DFT results

1. MgZnCdO₃ in Cm, No. 8: MACE-MPA-0 (machine-learned potential) G_Hill 30.07 GPa, E_Hill 82.29 GPa, max. Γ phonon freq. (computed cell) 531.4 cm^-1, mixing enthalpy with respect to Cm MgZn₂O₃ and Cm MgCd₂O₃ 5.863 meV/atom
2. Li₂MgMnPd₄ in R3̄m, No. 166, palladium-site indium (In_Pd) (next to 4 Li, 1 Mg, 3 Mn and 6 Pd), x_In = 25%: GGA-PBEsol a-axis length 4.369 angstrom, cell length c 21.64 angstrom, mean distance between the dopant and its 14 nearest neighbours 2.872 angstrom, per-atom volume change ΔV/V_0 7.409 %
3. alpha-Sn (1 1 0) in Fd3̄m, No. 227, hydrogen-terminated film, 11.6 Å thick: GGA-PBEsol ionisation energy 4.4 eV
4. ordered Ge₀.₇₅Si₀.₂₅ (112̄0) in R3m, No. 160, hydrogen-terminated film, 6.0 Å thick: r²SCAN CBM depth below vacuum 3.0 eV
5. NbW (0 0 1) in P2₁/m, No. 11, 15.9-Å-thick slab: GGA-PBE vacuum work function 3.7 eV
6. HfZrGe2O8 in I-4m2: GGA-PBEsol atomic volume 12 Å³ per atom
7. TaN, (101̄0) thin film, roughly 8 Å in thickness, outermost Ta sites occupied by Nb: GGA-PBEsol mean distance to the closest neighbouring atom 2.077 angstrom, out-of-plane distance between the outermost atoms 5.598 angstrom, distance from a substituent to the closest unsubstituted atom of the slab 2.060 angstrom
8. beta-Ga₂O₃ (1 0 0), 17.9-Å-thick slab: RPBE calculated band-gap energy 2.4 eV [experiment: bulk Ga2O3 (β, C2/m): optical gap 4.7 eV (single crystal, (100) face, UV transmission)]
9. ordered Ta₀.₅Nb₀.₅C in P6̄m2, No. 187: GGA-PBE DOS within ~0.4 eV of E_F 0.229 states/eV per atom
10. ordered PbSe₀.₂₅S₀.₇₅ in Pm3̄m, No. 221, neutral selenium antisite on the lead site (Se_Pb) (next to 4 S and 2 Se), simulation box of 32 atoms: GGA-PBE mean radial shift ⟨Δr⟩ of the defect's first neighbours (negative if inward) 0.032 angstrom, maximum host-atom displacement 0.361 angstrom
11. Ba₄HfO₆ in R3̄c, No. 167: HSE06@PBE calculated band-gap energy 4.6 eV
12. SnSi₆C₇ in R3m, No. 160: PET-OMat-S (machine-learned potential) single-crystal elastic constant C44 134.3 GPa
13. spinel MnIn₂O₄: LDA (remark: not the ground state) max. atomic spin moment m_s 3.943 μ_B
14. Ba2YRuO6 in Fm-3m, Hf substituting for Y, 1 in 4: GGA-PBEsol (remark: doubtful) substitution energy -0.8 eV
15. Ti₂Si₃C₅ in P3m1, No. 156, titanium-site scandium (Sc_Ti) (site 1 of 2), on 1 of 6 sublattice sites: MS2 total magnetic moment per cell 0.920 μ_B, max. atomic spin moment m_s 0.100 μ_B
16. WP (112̄0) in P6̄m2, No. 187, 9.6-Å-thick slab: GGA-PBEsol surface formation energy 2.7 J m⁻²